DFT results

Within r²SCAN, AlNi6Si (space group P4/mmm) is found to have a minimum Ni–Ni interatomic distance of 2.44 Å, a Ni–Si nearest-neighbor distance of 2.44 Å and a Ni–Al nearest-neighbor distance of 2.47 Å.
C9H10ClN3O5Ru (space group P-1) was studied in r²SCAN+rVV10, where its N–H nearest-neighbor distance equals 1.02 Å, its O–H nearest-neighbor distance equals 1.03 Å, its C–H nearest-neighbor distance equals 1.08 Å, its C–O nearest-neighbor distance equals 1.15 Å, its C–N nearest-neighbor distance equals 1.29 Å and its Ru–C nearest-neighbor distance equals 1.85 Å.
Within r²SCAN+rVV10, AuSrBaP (space group F-43m) is found to have a Ba–Au nearest-neighbor distance of 3.32 Å, a Sr–Au nearest-neighbor distance of 3.32 Å and a Sr–P nearest-neighbor distance of 3.32 Å.
ScCu4In (space group F-43m) was studied in r²SCAN, where its minimum Cu–Cu interatomic distance equals 2.48 Å, its Cu–In nearest-neighbor distance equals 2.91 Å and its Sc–Cu nearest-neighbor distance equals 2.91 Å.
Within r²SCAN, Cu5S4 (space group I-42m) is found to have a Cu–S nearest-neighbor distance of 2.26 Å.
AgBa8 (space group I4/mmm) was studied in r²SCAN, where its Ba–Ag nearest-neighbor distance equals 3.80 Å and its minimum Ba–Ba interatomic distance equals 4.17 Å.
Mn2HfSi2 (space group I4/mmm) was studied in r²SCAN, where its minimum Si–Si interatomic distance equals 2.31 Å, its Mn–Si nearest-neighbor distance equals 2.34 Å and its Hf–Si nearest-neighbor distance equals 2.86 Å.
Within r²SCAN, VAgO2F2 (space group P2_1/m) is found to have a V–O nearest-neighbor distance of 1.60 Å, a V–F nearest-neighbor distance of 1.84 Å and an Ag–O nearest-neighbor distance of 2.21 Å.